| crystal | case | theory | remark | O 1s core-level shift (CLS) from the mean O binding energy in the pristine film [eV] |
|---|---|---|---|---|
| amorphous multicomponent oxide with In, Ga and Zn cations in a mole ratio of 2:2:1 | O atom (of a hydroxyl; neighbours Zn at 2.01 Å (which has 4 O), In at 2.25 Å (5 O), In at 2.27 Å (6 O); H at 0.989 Å; 0.99 Å from the defect) at interstitial H (charge -1; as a hydroxyl; nearest metals Zn at 2.6 Å, In at 2.7 Å, In at 2.8 Å, In at 3.0 Å and Ga at 3.2 Å) | r²SCAN ΔSCF | a learned potential made the glass; metals trap two of the electrons, and in HSE06 such forms are almost never as stable as charge +1; includes a lasting rearrangement of the glass; without the cell's charged background, about 0.2 eV higher per unit of positive charge | 0.88 |